Simulation summary

When the gas-phase dissociation AsCl2(OtBu) → AsCl2 + OtBu is calculated with ωB97M-V//ωB97X-D3(BJ) (remark: not checked against measurements), the 0 K bond dissociation energy is 3.11 eV.
We ran DFT (r2SCAN) on an O atom (neighbours Ga at 1.87 Å (which has 5 O), Zn at 1.92 Å (4 O), Zn at 1.96 Å (4 O); 2.66 Å from the defect) at an O vacancy holding two H (charge +1; as two H on metals; the missing O was bonded to 1 Ga and 2 Zn; nearest metals Zn at 1.7 Å, Zn at 2.6 Å, Ga at 3.5 Å, Zn at 3.5 Å and Zn at 3.5 Å) in amorphous-phase InGaZnO4 (remark: a learned potential made the glass; this form is never the stable one in HSE06) and found that its isotropic component of the ¹⁷O hyperfine tensor is -32.9 MHz, its oxygen-17 principal hyperfine parameter A of smallest magnitude is -19.6 MHz, its ¹⁷O hyperfine principal value (intermediate in magnitude) is -19.7 MHz and its principal ¹⁷O HFCC (largest in magnitude) is -59.3 MHz.
We ran r²SCAN+rVV10 on NH3 adsorbed on hydroxylated α-quartz SiO2(0001) with 9.7 geminal OH groups per nm² (coverage 0.70 per nm², intact) (remark: this method missed its lab check) and found that its adsorption energy, negative when adsorption is favourable is -0.59 eV.
We ran DFT (r2SCAN) on the L12 Al3Sc Σ5 (210)[001] symmetric tilt boundary with Mo replacing Al (0.89 solute atoms per nm²) and found that its minimum Mo-Al distance is 2.66 Å, its minimum Mo-Sc distance is 2.93 Å and its normal expansion relative to the clean grain boundary is -0.02 Å.